crystal & space group & case & theory & remark & result \\
\hline
ZrAu$_2$ & No. 139 & (100) surface, d$_{slab}$ = 5.3 Å & HSE06 & - & theoretical energy band gap 0.00 eV \\
SrLaBiZrO$_6$ & No. 146 & - & SevenNet-l3i5 (machine-learned potential) & - & Θ$_D$ (elastic) 310.2 K \\
Cu$_2$ZrS$_3$ & No. 12 & - & WC & doubtful & m$_h$* (harmonic average over directions) 0.838 m0 \\
Al$_5$PAsSb$_3$ & No. 44 & (010) surface, d$_{slab}$ = 8.4 Å & r2SCAN+D3(BJ) & - & valence band maximum below the vacuum level 5.06 eV \\
BaMgAuAg & R3m & - & rMS-RPBEl & - & electronic density of states near the Fermi level (within about 0.4 eV) 0.481 states/eV per atom \\
Fe8Si & I4/mmm & (100) surface, 10.9 Å film & rMS-RPBEl & - & magnetic moment 1.52 μB/atom \\
MgZnSSe & No. 8 & Se-site P (P$_{Se}$) (next to 4 Zn), dopant: P, 11.1% & r2SCAN & - & a 14.81 Å; lattice constant b 3.978 Å; c 9.555 Å; average distance from the impurity site to the 4 nearest atoms 2.352 Å; relative change in volume per atom -0.673 % \\
La2YLuO6 & P21/c & Ti substituting for Lu, 1 in 4 & DD-PBE0 & - & theoretical energy gap between occupied and unoccupied states 3.255 eV; net magnetic moment of the simulation cell (spin only) 1 Bohr magnetons; maximum local spin moment 0.746 Bohr magnetons \\
BiAlTe$_3$ & No. 11 & (010) surface, d$_{slab}$ = 12.4 Å & LDA & - & valence band maximum below the vacuum level 5.37 eV \\
Pt4Ni4Ga & I4/mmm & (100) surface, 7.8 Å film & HSE06 & - & theoretical energy band gap 0.00 eV \\
TlNO2 & P3121 & - & r2SCAN & - & theoretical direct band gap 1.915 eV \\
Mg$_2$ZrIr$_3$ & No. 65 & (010) surface, d$_{slab}$ = 6.7 Å & BEEF-vdW & doubtful & electronic density of states near the Fermi level (within about 0.2 eV) 0.756 states/eV per atom \\